AuCuSn2 [R-3, rhombohedral], Li incorporated on the Cu sublattice (Li_Cu) (next to 1 Au, 1 Cu and 6 Sn), 1 in 6 | DFT (PBEsol) | density of states N(E) averaged over approximately EF ± 0.4 eV 0.343 states/eV per atom
Cs2F5OSb [I4mm, tetragonal], (100) surface plane, 9.5 Å film | PBEsol+D3(BJ) (remark: doubtful: it includes the strain energy of another functional's geometry) | surface energy 0.3 J/m²
PdPt6Sn [P4/mmm, tetragonal], neutral missing Pd atom (v_Pd), 32-atom cell | r2SCAN meta-GGA | avg. 1NN radial relaxation around the defect (+ outward, − inward) -0.062 angstrom | maximum host-atom displacement Δr_max 0.082 angstrom
ordered Hf0.5Ti1.5Cu [P4mm, tetragonal] | r2SCAN meta-GGA | density of states N(E) averaged over approximately EF ± 0.4 eV 0.649 states/eV per atom
ordered Al0.75In0.25O [Amm2, orthorhombic] | MACE-MPA-0+D3(BJ) (machine-learned potential) (remark: doubtful: the cell is unstable against strain in DFT) | VRH shear modulus G 34.23 GPa | Young's modulus (Voigt–Reuss–Hill average) 94.12 GPa | Poisson's ratio (Hill) 0.375 | polycrystalline longitudinal sound velocity 6.644 km s⁻¹ | S-wave velocity of the polycrystalline material 2.973 km s⁻¹ | Debye temperature ΘD from the average sound velocity 415.1 K
Ba2Ag2Cu2SeS3 [Cm] | DFT (PBEsol) (remark: doubtful) | average electron effective mass 0.48 m_0
Ag4Au3, film with its surfaces parallel to the (001) planes, about 12 Å thick | TM | work function 4.5 eV
BeTe3Zn2 [P3m1, trigonal], (11-20) surface plane, 6.3 Å film | HSE06 hybrid DFT | theoretical Eg 2.3 eV
tetragonal BCr | BEEF-vdW | density of states N(E) averaged over approximately EF ± 0.4 eV 0.666 states/eV per atom
Mo2WPt6Cu3 [Cmmm] | optPBE-vdW | ΔHf -0.3 eV atom⁻¹
AuPt2Ru [R-3m, rhombohedral], (11-20) surface plane, 8.3 Å film | DFT (PBEsol) | density of states N(E) averaged over approximately EF ± 0.2 eV 1.446 states/eV per atom
Ga2BP3 [P3m1], (11-20) surface, 5.4 Å film | HISS | IP 5.8 eV
Fe6GaSi [P4/mmm] | r2SCAN meta-GGA | density of states N(E) averaged over approximately EF ± 0.4 eV 0.728 states/eV per atom | spin polarization near the Fermi level -43.99 % | highest spin magnetic moment among all atomic sites 2.580 μ_B
Mo4Si3V [I4/mcm, tetragonal], (101) surface plane, 6.4 Å film | r2SCAN meta-GGA | density of states N(E) averaged over approximately EF ± 0.2 eV 0.743 states/eV per atom
Al2ClITe2 [Cm, monoclinic], neutral missing Cl atom (v_Cl), 36-atom cell, from the pure elements | HSE06+D3(BJ) (remark: doubtful: it includes the strain energy of another functional's geometry) | formation energy E_f 3.7 eV
TaNi [P4/nmm] | DFT (PBEsol) | mean atomic volume 14 Å3/atom
CsRbMg2Sb2 [P4mm], Bi substituting for Mg, 1 in 16 | HSE06 hybrid DFT | theoretical maximum bandgap in the neighbourhood of the Fermi energy 1.298 eV | theoretical HOMO-LUMO gap 0.000 eV
wolframite-type InVO4 [P2/c], W substituting for V, 1 in 4 | LAK | cell spin magnetic moment 1 μ_B | highest spin magnetic moment among all atomic sites 0.494 μ_B
F6InVZn [P312, trigonal], (11-20) surface plane, 8.0 Å film | DFT (PBEsol) | mean distance to the closest neighbouring atom 1.947 angstrom | geometric slab thickness excluding atomic radii 7.660 angstrom | min. internuclear distance 1.807 angstrom
In2N3Sc [P-3m1, trigonal] | HISS | theoretical Eg 3.0 eV
ordered RbCl0.8I0.2 [I4/mmm, tetragonal], (100) surface plane, 9.6 Å film | WC | surface energy 0.2 J/m²
Cs3F6Ir [C2/m, monoclinic], (010) surface plane, 6.4 Å film | r²SCAN+rVV10+SOC (remark: doubtful: it includes the strain energy of another functional's geometry) | surface energy 0.3 J/m²
InSiTe3 [P-31m, trigonal], Mg incorporated on the In sublattice (Mg_In), 1 in 6 | r²SCAN+D3(BJ) | a-axis length 7.045 angstrom | c lattice constant 7.219 angstrom | ⟨d⟩ from the doped site to its 6 NNs 2.980 angstrom | atomic volume change ΔΩ/Ω0 -1.071 %
AgGaLaSc [F-43m, cubic], (110) surface plane, 5.1 Å film | HISS (remark: doubtful: the gap is so narrow that the bands may be crossed or inverted) | theoretical minimum direct band gap 0.231 eV
Fe8GaIn3Ni2 [Pm, monoclinic] | PBEsol+DMFT | maximum PM-phase persistent d-shell moment 2.146 μ_B | highest instantaneous on-site magnetic moment of the d electrons 2.514 μ_B
AsBa2HgSb [P2_1/m, monoclinic], (010) surface plane, 9.4 Å film | HSE06 hybrid DFT | IP 4.1 eV
Co6TaTi5 [Cmmm, orthorhombic] | MACE-MPA-0 (machine-learned potential) | VRH shear modulus G 30.07 GPa | Young's modulus (Voigt–Reuss–Hill average) 85.07 GPa | Poisson's ratio (Hill) 0.414 | polycrystalline longitudinal sound velocity 5.084 km s⁻¹ | S-wave velocity of the polycrystalline material 1.944 km s⁻¹ | Debye temperature ΘD from the average sound velocity 276.0 K
cubic O2Sn [Pa-3, cubic], Ir incorporated on the Sn sublattice (Ir_Sn), 1 in 8 | r2SCAN meta-GGA | cell spin magnetic moment 0.999 μ_B | highest spin magnetic moment among all atomic sites 0.635 μ_B
AtFr [Pm-3m, cubic], (110) surface plane, 13.2 Å film | HSE06 hybrid DFT | IP 5.3 eV
ordered Mg2Si0.25Sn0.75 [Pm-3m, cubic], (111) surface plane, 11.5 Å film | r2SCAN meta-GGA | surface energy 0.5 J/m²
BaScCuTe3 [P21/m], (001) surface, 9.2 Å film | r2SCAN meta-GGA | conduction band minimum below the vacuum level 3.8 eV
Y6RuGa2 [P-62m] | r2SCAN meta-GGA | a-axis length 7.823 angstrom | c lattice constant 4.358 angstrom | theoretical density 5.564 g/cm^3 | mean distance to the closest neighbouring atom 3.034 angstrom | min. internuclear distance 2.922 angstrom